- monoclinic rubidium thallium bromide RbTlBr4 (No. 14): GGA-PBEsol mh* (harmonic average over directions) 1.573 m_e, G_VRH 4.98 GPa, aggregate Young's modulus Y (VRH) 13.37 GPa, VRH Poisson's ratio 0.344, polycrystalline longitudinal sound velocity 2.126 km s⁻¹
- trigonal lead cadmium tin hydride PbCdSnH2 (No. 156): r²SCAN mh* (harmonic average over directions) 0.765 m_e